Computed values

compound & symmetry & case & functional & remark & result \\
\hline
AsCu$_{3}$S$_{4}$ & P$\bar{4}$3m & +0.8% equibiaxial strain in (001) & rMS-RPBEl & - & density of states within about 0.2 eV of the Fermi energy 0.322 states/eV per atom; E$_{strained}$ − E$_{unstrained}$ 0.455 meV atom⁻¹; ⟨σ$_{∥}$⟩ (tension positive) 0.837 GPa \\
MoPZr & P$\bar{6}$2m & - & AM05 & - & density of states within about 0.2 eV of the Fermi energy 0.424 states/eV per atom \\
PdAuZn & Cm & - & HSEsol & - & density of states within about 0.2 eV of the Fermi energy 0.183 states/eV per atom \\
PtS$_{3}$TeV & P3m1 & - & rVV10 & - & density of states within about 0.2 eV of the Fermi energy 0.416 states/eV per atom; spin polarisation in the vicinity of the Fermi level 83.22 %; isotropic shear modulus μ (Hill approximation) 19.46 GPa; E$_{VRH}$ 50.63 GPa; elastic tensor component C$_{11}$ 114.1 GPa; elastic tensor component C$_{12}$ 50.18 GPa \\
Ta3MoGe2C2 & P3m1 & - & LDA (VWN) & - & density of states within about 0.2 eV of the Fermi energy 0.381 states/eV per atom \\
HgMn$_{3}$S$_{3}$Te & Pmm2 & - & PBEsol+SOC & not the ground state & density of states within about 0.2 eV of the Fermi energy 0.262 states/eV per atom; largest local magnetic moment (spin contribution) 4.351 μ_B; highest atom-resolved orbital moment m$_{L}$ in absolute value 0.018 μ_B \\
CMo$_{3}$NRu & Imm2 & at the lattice parameters of TiMo$_{3}$CN & r2SCAN & - & density of states within about 0.2 eV of the Fermi energy 0.527 states/eV per atom; direction-averaged Drude plasma frequency 3.441 eV; direction-averaged resistivity scaling figure of merit (ρ$_{0λ}$) 15.10 10⁻¹⁶ Ω m² \\
Ag2Cu2Sn & I4mm & - & r2SCAN & - & density of states within about 0.2 eV of the Fermi energy 0.282 states/eV per atom \\
LaCu2GaGe & I4mm & on the lattice of LaRh2GaGe & LDA & - & density of states within about 0.2 eV of the Fermi energy 0.376 states/eV per atom \\
SiTi & P4/mmm & at the lattice parameters of TiAl & MS2 & - & density of states within about 0.2 eV of the Fermi energy 0.543 states/eV per atom \\
Ga$_{3}$Ge$_{2}$ZnZr$_{3}$ & P$\bar{6}$2m & - & r2SCAN & - & density of states within about 0.2 eV of the Fermi energy 0.516 states/eV per atom \\
VAl & Pmma & - & PBEsol & - & density of states within about 0.2 eV of the Fermi energy 0.876 states/eV per atom; mean magnitude of the group velocity on the Fermi surface 2.471 10⁵ m/s; energy per atom referenced to the Cmmm structure 18.07 meV atom⁻¹ \\